Computed values

scalar-relativistic PBE0 predicts that an isolated neutral Ti–Ni atom pair (lowest-lying state found, classical elastic scattering, repulsive part of the interaction, vs. relative kinetic energy) (remark: not checked against measurements) has a momentum-transfer cross section at 100 eV of 2.98 Å², a momentum-transfer cross section at 300 eV of 1.84 Å², a momentum-transfer cross section at 1000 eV of 1.01 Å² and a momentum-transfer cross section at 3000 eV of 0.519 Å².
PBEsol gives Hf5Ge3 (P63/mcm, No. 193) (cell and coordinates from the r²SCAN meta-GGA) a ballistic conductance per unit area across the (0001) plane of 0.392 ×10¹⁵ S/m², a ballistic conductance per unit area across the (10-10) plane of 0.257 ×10¹⁵ S/m², a ballistic conductance per unit area across the (11-20) plane of 0.255 ×10¹⁵ S/m² and a ballistic conductance per unit area across the (10-11) plane of 0.365 ×10¹⁵ S/m².
PBEsol predicts that LuTe3 (Cmcm, No. 63) (DFT-r2SCAN optimised structure, a0 < c0 < b0) (remark: without dispersion, so weakly bound layers or chains may lie too far apart) has a ballistic conductance per unit area across the (111) plane of 0.424 ×10¹⁵ S/m².
rev-vdW-DF2//r2SCAN+rVV10 gives the etch step *HfF4 + HCl(g) → *HfF4-Cl + H (on 1 O) (HCl splitting its H-Cl bond) on fluorinated (-111) facet of m-HfO2 carrying 18.3 F per square nanometre (one Hf at the site coordinated before the step to O at 1.96, 1.98 and 2.22 Å and F at 2.01, 2.05, 2.14 and 2.34 Å, 1.31 nm² simulation cell) (remark: not checked against measurements; the surface is metastable, as it has a lower form) an intrinsic barrier from the adsorbed state of 1.19 eV, a transition state energy with respect to the separated reactants of 0.90 eV, an activation barrier in the reverse direction of 0.00 eV and a largest cumulative energy rise between any state and a later one on the reaction pathway of 1.19 eV.
optB88-vdW//rev-vdW-DF2 gives the reaction hfac* → CF3C(O)CC(CF3)O* + H* on Ir(111) (hfac: hexafluoroacetylacetonate) (remark: the same calculation in rev-vdW-DF2 missed its lab check) an activation energy from the adsorbed reactant of 0.78 eV.
RPA+rSE@PBEsol//r2SCAN+rVV10 predicts that SiH4 adsorbed on a bare GaAs(110) slab (adsorbed without dissociation, 0.74/nm²) (remark: not checked against measurements) has a binding energy to the surface (negative if bound) of -0.30 eV.
r2SCAN+rVV10 predicts that coherently strained Ir on Ta(100) (2 ML) has a work function of 4.81 eV, a d_min(first layer–Ta_sub) of 2.74 Å, a Bader charge per atom in the first layer of -0.71 e, an abs(ms) per atom in the topmost layer, Hirshfeld partitioning of 0.00 μB and an Ed − EF of the surface layer of -2.03 eV.
r2SCAN gives the intrinsic Frank partial in BP (F-43m, No. 216) (b = 1/3⟨111⟩, line direction ⟨110⟩, stacking fault on (111), lowest-energy core structure found, dislocation dipole array with core separation 13 Å) (remark: the same calculation in HSE06 missed its lab check) an E_HOMO − E_VBM(bulk) over both dislocation cores, with bulk Eg = 1.42 eV of 0.30 eV and a lowest unoccupied level relative to the bulk VBM (over both cores, bulk band gap 1.42 eV) of 0.93 eV.
scalar-relativistic LDA predicts that an isolated neutral Sc–In atom pair (lowest-energy state found, with respect to the isolated atoms) (remark: not checked against measurements) has an E_int at R = 2.2 Å of -0.253 eV, an E_int at R = 2.4 Å of -1.357 eV and an E_int at R = 2.6 Å of -1.836 eV.
transition-state theory with Eckart tunneling on ωB97M-V//ωB97X-D3(BJ) gives the addition channel of the gas-phase MoO2I2 + HI reaction leading to MoO(OH)I3 (remark: not checked against measurements; part of the path wasn't followed, so the barrier may be higher; may be far slower at low pressure) a log10 of the per-collision reaction probability at 100 °C in the high-pressure limit of -13.0, a log10 of the per-collision reaction probability at 200 °C in the high-pressure limit of -11.3, a log10 of the per-collision reaction probability at 300 °C in the high-pressure limit of -10.1 and a log10 of the per-collision reaction probability at 400 °C in the high-pressure limit of -9.3.
PBEsol on r2SCAN geometries gives vacancy-mediated Al self-diffusion in Ti2AlC (P63/mmc, No. 194) (self-diffusion) (remark: the same calculation in r2SCAN missed its lab check; diffusion in real samples may be far faster) an equilibrium-vacancy diffusion activation energy with μ_Al set to bulk Al of 3.86 eV.
a collision-limit estimate on PBE0-D3(BJ) gives the gas-phase reaction SnH3(SH) → SnH3 + SH (remark: not checked against measurements) an upper limit of log10 k∞ (k∞ in s⁻¹) at 200 °C of -16.5, an upper limit of log10 k∞ (k∞ in s⁻¹) at 300 °C of -10.7 and an upper limit of log10 k∞ (k∞ in s⁻¹) at 400 °C of -6.7.
r2SCAN ΔSCF gives a defect pair of a Zn atom occupying an In lattice site and a H interstitial (Zn_In–H_i) in bixbyite In2O3 (Ia-3, No. 206) (charge 0, on the In site with 6 O at 2.13 to 2.23 Å, atom: Zn with 6 O at 2.06 to 2.38 Å, part of the defect) (remark: such values missed their lab check, which had only other elements) a Zn 2p XPS chemical shift vs. Zn on the In site (q = -1) of 0.73 eV, an initial-state component of the Zn 2p XPS chemical shift, referenced to zinc substituting for indium in the -1 charge state of 0.78 eV and a final-state screening term in ΔEB(Zn 2p) relative to Zn_In(q = -1) of -0.05 eV.
r2SCAN gives the non-polar Pbcn phase of HfO2 with 6.25% of the cations replaced by Al and 1.56% of the O sites vacant for charge compensation (lattice-matched to the polar phase's (001) plane under -1% biaxial strain, own minimum-energy orientation, cation disorder from a single Hf30Al2O63 SQS) (remark: not checked against measurements) a shortest lattice parameter of the pseudocubic cell of 4.960 Å, an intermediate pseudocubic lattice parameter of 5.191 Å and a pseudocubic long-axis length of 5.639 Å.
HSE06 ΔSCF on r2SCAN+rVV10 geometries predicts that a C atom (bonded to 3 H and C; one of 2 alike) of intact adsorbed iPrOH on clean Ge(100)-p(2×2) surface with asymmetric dimers (at a coverage of 0.78/nm²) (remark: not checked against measurements) has a core-level C 1s binding-energy shift (relative to C bonded to 3 H and C in gaseous iPrOH) of -0.77 eV.
RPBE on r2SCAN+rVV10 geometries gives a polar o-phase (Pca21) HfO2 (111) layer between two grounded N-terminated VN (111) contacts (monodomain film of 6 cation layers, rocksalt VN electrodes strained to the film lattice, sharp interfaces, P relative to cubic fluorite) (remark: not checked against measurements; the electrode is strained by up to 7.3%; an electrode reconstructed; sensitive to the k-mesh; sensitive to spin) an E⊥ in the film (normal to the film plane, negative if opposing P) of 1.4 MV/cm.